| compound | space group | case | functional | remark | result | experimental value |
|---|---|---|---|---|---|---|
| BN | Fmm2 | H_i^{×}, in-plane strain: +0.75% biaxial, plane: (010), cell size: 24 atoms, μ_B at the B-rich limit | PET-OMat-S (machine-learned potential) | doubtful: it includes the strain energy of another functional's geometry | formation enthalpy 1.93 eV | - |
| chalcopyrite GaAlP2 | - | v_Al^{×}, 32 atoms per supercell, pure elements as reference | PBE+D3(BJ) | doubtful: it includes the strain energy of another functional's geometry | formation enthalpy 4.75 eV | - |
| rutile-type ZrO2 | - | N_O, 1 of 16 replaced | HSE06@PBE | - | computed width of the largest electronic gap close to EF 2.611 eV; computed E_gap (HOMO-LUMO) 2.264 eV; net spin magnetic moment per cell 1 Bohr magnetons; largest single-site spin moment (m_max) 0.258 Bohr magnetons | undoped ZrO2 (phase not stated): band gap 5.8 eV (indirect) |
| rocksalt NaF | Fm-3m | (0 0 1)-oriented surface, film thickness 11.4 Å | HSE06@PBE | - | computed band-gap energy 7.79 eV | bulk NaF (Fm-3m): band gap 11.5 eV (approximate) |
| ZrVSi | P4/nmm | (1 0 0)-oriented surface, film thickness 7.4 Å | PET-MAD-S 1.6 (machine-learned potential) | - | surface energy γ 2.57 J m⁻² | - |
| NaTiWO4 | - | atomically thin sheet | r2SCAN | doubtful | work function 6.76 eV | - |
| Zn2SSe | P3m1 | v_S^{×} (site 1 of 3), 48 atoms per supercell, pure elements as reference | MACE-MPA-0 (machine-learned potential) | - | formation enthalpy 3.59 eV | - |
| TiGeSb | P4/nmm | (1 0 0)-oriented surface, film thickness 5.5 Å | PBE | doubtful: it includes the strain energy of another functional's geometry | surface energy γ 1.27 J m⁻² | - |